rev-vdW-DF2//r²SCAN+rVV10 gives Zr(NMe2)4 adsorbed on hydroxylated wurtzite ZnO(0001), with 5.6 bridging OH per nm² (undissociated, 0.92 molecules/nm²) (remark: not checked against measurements; the slab has an unscreened polarization field; a bond of the surface opens) an electronic adsorption energy ΔE_ads, exothermic negative of -2.70 eV. TASK predicts that an O vacancy near the interface of amorphous ZrO2 on amorphous SiO2 (3.0 Å into the amorphous ZrO2 from interface 2, at a site bonded to 4 Zr) (remark: one site in one model; a metastable level in HSE06; the glass itself may hold the carrier; the same calculation in HSE06 missed its lab check) has a (+1/0) charge transition level above the VBM of amorphous ZrO2 of 4.01 eV. RPBE at r²SCAN's lattice predicts that Si on Hf's site next to interstitial O in HfO2 (space group Pca21) (charge +1, C1 symmetry) has an O–O bond length at the defect of 1.361 Å and an interatomic distance d_Si–O from the defect Si, averaged over 3 adjacent O atoms of 1.777 Å. optB88-vdW//rev-vdW-DF2 gives the Si-terminated HfSi(210) slab with SiCl2F2 adsorbed (bulk axes b < c < a) (remark: the same calculation in rev-vdW-DF2 missed its lab check on binding energies) a Gibbs free energy change on adsorption (harmonic) at 200 °C and 10 Pa of 0.60 eV, a Gibbs free energy change on adsorption (harmonic) at 300 °C and 10 Pa of 0.84 eV and a Gibbs free energy change on adsorption (harmonic) at 400 °C and 10 Pa of 1.07 eV.